Calculated properties

## H–Si(110) (one Si–H bond per surface Si), band of the Si-H stretch of SiH bonded to three Si (3 modes per cell) at the reacting site before the step Si-H* + SiMe3(NMe2) → Si-SiMe3* + HNMe2, supercell cross-section 1.3 nm²
PBEsol results
mean length of the stretching bonds: 1.508 Å

## α-cristobalite SiO₂(101) surface with 4.9 single silanol groups per nm², band of the antisymmetric N-C stretch of CH3 bonded to N (mixed with the rock of CH3 bonded to N; skeletal bend at Si bonded to two C, N and O; one mode per cell) at the reacting site after the step O-H* + SiMe2(NMe2)2 → O-SiMe2(NMe2)* + HNMe2, supercell cross-section 1.6 nm²
PBEsol results
remark: the product may have lower forms
mean length of the stretching bonds: 1.468 Å

## bare (0001) surface of β-Si₃N₄, band of the C-C stretch of CH3 bonded to C (mixed with the rock of CH3 bonded to C; the lower in wavenumber of 2 such; one mode per cell) at the reacting site after the step Hf(NEtMe)4 → Hf(NEtMe)3* + NEtMe*, supercell cross-section 1.5 nm²
rev-vdW-DF2 results
remark: the product may have lower forms
mean length of the stretching bonds: 1.531 Å